Formula, Symmetry, Case, Method, Remark, Result
beta-silicon nitride, -, "O_N–Si_N, charge -1, spin 1/2, on the N site with 3 Si at a mean 1.74 Å and the N site with 3 Si at a mean 1.74 Å, about C1 symmetry, nucleus: O with 2 Si at 1.59 to 1.66 Å, part of the defect, 2.54 Å from the atom with the most spin", r2SCAN on HSE06 geometries, in a test radical the isotropic part was over 25% off the all-electron value, ¹⁷O isotropic hyperfine coupling constant -59.4 MHz; ¹⁷O dipolar hyperfine coupling T (A∥ = a_iso + 2T) -7.93 MHz
third transition state in the aqueous cleavage of the Ge-Ge bond of Ge(OGeH3)3-GeH3 (a cluster model of germanium under its native oxide) by HF2⁻, -, "3 further explicit waters, etchant at 1 mol/L, associative path; at this point: H transfer", ωB97M-V/SMD//B3LYP-D4, -, partial charge on the central Ge from IAO population analysis 1.80 e; partial charge on the leaving germanium from intrinsic atomic orbital analysis -0.15 e
CH3CH2OH(ads) → CH3CH2O(ads) + H(ads) on Mo(110) at a N(CH3)2 precoverage of 4.5 nm⁻², -, 1.12 nm² cell, optB88-vdW//rev-vdW-DF2, "the same calculation in rev-vdW-DF2 missed its lab check on clean surfaces' barriers; the layer rearranges into a higher form than its reference, and a lower one may exist; it binds differently on the clean surface", "ΔΔE_TS (covered − clean, each vs. gas phase) 0.53 eV"
gaseous Si2Me6, -, name: hexamethyldisilane, binary-encounter-Bethe (BEB) theory on G0W0 levels//ωB97X-D3(BJ), not checked against measurements, electron-impact TICS at 70 eV 27.0 Å²; electron-impact TICS at 100 eV 25.7 Å²; electron-impact TICS at 200 eV 19.7 Å²; electron-impact TICS at 500 eV 11.2 Å²; electron-impact TICS at 1000 eV 6.70 Å²
single Cl-for-O substitution in an amorphous oxide with cation composition In:Ga:Zn = 2:1:2, -, "charge +1, as a chloride ion, with Cl bonded to Zn at 2.27 Å, In at 2.62 Å, In at 2.69 Å", DFT (r2SCAN), a learned potential made the glass, "maximum harmonic wavenumber ν̃_max of the defect atoms, host held fixed 295 cm-1; Bader charge q_Bader of that Cl -0.66 e"
monoclinic hafnium oxide, "P21/c, monoclinic", "Mg_Hf–Cu_i, charge +2, spin 1/2, about C1 symmetry, nucleus: Hf with 7 O at 2.03 to 2.26 Å, 2.12 Å from the atom with the most spin", r2SCAN on HSE06 geometries, -, ∫(ρ↑ − ρ↓) dV over the atom's Voronoi cell -0.014 electrons
the aqueous cleavage of the Si-Si bond of SiF3-SiH(SiH3)2 (a cluster model of silicon) by OH⁻, -, "3 further explicit waters, etchant at 1 mol/L, associative path", r2SCAN-D4/SMD//B3LYP-D4, "this method missed its lab check; no saddle was found, so a constrained structure stands in for it", "first transition-state free energy with respect to infinitely separated reactants (silicon–oxygen bond formation and hydrogen transfer, 25 °C) 30.4 kJ mol⁻¹"
"initially bare ZrN(100), after adsorbing 2.4 Br per nm²", -, 0.84 nm² cell, r2SCAN+rVV10, -, back-bond scission count per cell 0